DFT results

| Crystal | Case | Theory | Remark | Result |
|---|---|---|---|---|
| free-standing (011) slab of polar orthorhombic (Pca21) Hf0.5Zr0.5O2 with 8 cation layers | polarization along c, alternating Hf/Zr cation planes, biaxially strained by -1.5%, bare surfaces | HSE06 on r²SCAN+rVV10 geometries | not checked against measurements; it may have no barrier to the lower form; only metastable; the k-mesh can miss a band edge | electron affinity of the P+ face measured from the bulk EC 0.18 eV; EA (bulk band edge, negative polar face) 2.36 eV |
| amorphous In-Ga-Zn-O (In:Ga:Zn = 1:3:6) | O atom (bonded to 1 Ga and 3 Zn; 3.25 Å from the defect) at an O vacancy (charge 0; the missing O was bonded to 2 Ga and 2 Zn; nearest metals Ga at 1.5 Å, Zn at 1.6 Å, Zn at 2.3 Å, Ga at 2.7 Å and Ga at 3.5 Å) | r²SCAN | such values missed their lab check; a learned potential made the glass | NQCC C_Q for ¹⁷O 4.02 MHz; quadrupolar asymmetry 0.69 |
| Si_In-substituted γ-InSe (R3m) at an Si fraction of 3.12% on the In site, 5.3×10²⁰ cm⁻³ | bulk layered material, dopants in the neutral charge state, periodically repeated, on the site beside 3 Se and 1 In above the midplane of its layer (along z), pristine-host r2SCAN+rVV10 cell, 3m point symmetry, without SOC | LAK on r²SCAN+rVV10 geometries | the same calculation in HSE06 missed its lab check; another form is close in energy, and other methods may prefer it; the sampled k-points may miss some valleys | upward shift of the absorption onset energy (pristine host, same electron density, uniform neutralising background) 0.749 eV; m*e,opt of the undoped host at matched carrier density with jellium compensation 0.352 m_e; bare plasma frequency ωp of the dopant-free host with equally many electrons in jellium 1.44 eV |
| InGaZnO4 (R3m) with S on 1.56% of the O sites (7.7×10²⁰ cm⁻³) | crystal with Ga and Zn in separate layers, periodic array of neutral dopants, site beside 1 Ga and 3 Zn, at the undoped r2SCAN lattice, site symmetry 3m, no spin-orbit coupling | LAK on r²SCAN geometries | not checked against measurements; another form is close in energy, and other methods may prefer it | shift of the valence band maximum on doping, referenced to the host atomic cores 0.172 eV; fraction of spectral weight preserved at the valence band edge 55 %; percentage contribution of sulfur to the valence band maximum (VBM) 19 %; change in CBM energy due to doping, with the host atom cores as reference 0.057 eV; fraction of spectral weight preserved at the conduction band edge 99 %; S contribution to the conduction band minimum 0.7 % |
| amorphous In-Ga-Zn-O (In:Ga:Zn = 5:1:3) | O atom (bonded to 2 In and 2 Zn; 2.98 Å from the defect) at an O vacancy holding one H (charge -1; as H on metal; the missing O was bonded to 3 In and 1 Zn; nearest metals In at 2.0 Å, In at 2.0 Å, Zn at 2.3 Å, In at 2.5 Å and In at 3.7 Å) | LAK on r²SCAN geometries | such values missed their lab check; a learned potential made the glass; it may ionize in a larger cell; metals trap two of the electrons, and in HSE06 such forms are almost never as stable as charge +1 | NQCC C_Q for ¹⁷O 1.93 MHz |
| clean Ru(0001) surface | band of the rock of CH3 bonded to N (mixed with the antisymmetric deformation of CH3 bonded to N; the highest in wavenumber of 4 such; 5 modes per cell) at the reacting site after the step Ta(NMe2)5 → Ta(NMe2)4* + NMe2*, cell area 1.0 nm² | r²SCAN+rVV10 | such values missed their lab check in r2SCAN+rVV10; the product may have lower forms | intensity-weighted mean harmonic frequency 1253 cm^-1 |
| a single Sn adatom at a close-packed step of Mo(110) | - | transition-state theory on PBEsol with r²SCAN+rVV10's prefactor | the same calculation in r2SCAN+rVV10 missed its lab check on barriers; the prefactor is assumed, and may be tenfold off | rate constant k(25 °C) per path for descent of the step by the exchange mechanism 1.6e-05 s⁻¹; rate constant k(100 °C) per path for descent of the step by the exchange mechanism 0.042 s⁻¹; rate constant k(250 °C) per path for descent of the step by the exchange mechanism 350 s⁻¹; rate constant k(400 °C) per path for descent of the step by the exchange mechanism 52000 s⁻¹ |
| α-Al2O3 | lanthanum–hydrogen complex (La_Al–H_i), charge 0, spin 1/2, about C1 symmetry, nucleus: La with 9 O at 2.14 to 2.89 Å and 1 H at 2.82 Å, part of the defect, 2.82 Å from the atom with the most spin | HSE | this charge is never the stable one; the isotropic part lacks core polarization | smallest-magnitude principal value of the HFC tensor A(¹³⁹La) -10.1 MHz; middle eigenvalue of the ¹³⁹La hyperfine interaction tensor (ordered by absolute value) -10.6 MHz; eigenvalue of the ¹³⁹La hyperfine interaction tensor with the largest absolute value -12.8 MHz |
| AlN | magnesium–yttrium complex (Mg_Al–Y_Al), q = 0, S = 1/2, approximate Cs symmetry | r²SCAN on HSE06 geometries | - | sum of Al atomic spin populations 0.00 electrons; sum of Mg atomic spin populations 0.00 electrons; sum of N atomic spin populations 0.96 electrons; sum of Y atomic spin populations 0.04 electrons |
| amorphous In-Ga-Zn-O (In:Ga:Zn = 1:3:2) | Zn atom (bonded to 4 O; 2.28 Å from the defect) at an O vacancy (charge 0; the missing O was bonded to 2 In and 2 Zn; nearest metals Zn at 1.4 Å, In at 1.8 Å, Zn at 2.3 Å, In at 3.1 Å and Zn at 3.2 Å) | r²SCAN | such values missed their lab check; a learned potential made the glass | ⁶⁷Zn NQCC (C_Q) -28.7 MHz; quadrupolar asymmetry 0.60 |
| amorphous In-Ga-Zn-O (In:Ga:Zn = 1:2:1) | Ga atom (neighbours O at 1.79, 1.80, 1.88 and 1.90 Å; nearest metal Ga at 3.12 Å; 2.42 Å from the defect) at interstitial H (charge +1; as a hydroxyl; nearest metals Ga at 2.4 Å, Ga at 2.5 Å, Zn at 2.9 Å, In at 3.1 Å and Ga at 3.2 Å) | r²SCAN ΔSCF | not checked against measurements; a learned potential made the glass; without the cell's charged background, about 0.2 eV higher per unit of positive charge | Ga 2p chemical shift in binding energy, referenced to the average of all Ga sites in the defect-free film 0.35 eV |
| bare zinc-blende ZnS(110) | Cl atom (bonded to Hf; one of 2 alike) of intact adsorbed HfCl4, coverage 0.82 per nm² | HSE06 ΔSCF on r²SCAN+rVV10 geometries | not checked against measurements | Cl 2p3/2 core-level shift (CLS) from the line of Cl bound to Hf in gas-phase HfCl4 -1.97 eV |